Calculated properties

PBEsol on HSE06 geometries run on wurtzite aluminium nitride in P63mc, (Li_Al–Mg_Al) defect complex, charge 0, spin 3/2, about Cs symmetry, nucleus: Al with 4 N at 1.87 to 1.89 Å, 5.0 Å from the atom with the most spin, mean of 2 alike (remark: the isotropic part lacks core polarization) finished: isotropic ²⁷Al HFCC = -7.18 MHz, ²⁷Al anisotropic hyperfine constant b (A∥ = a + 2b) = 0.35 MHz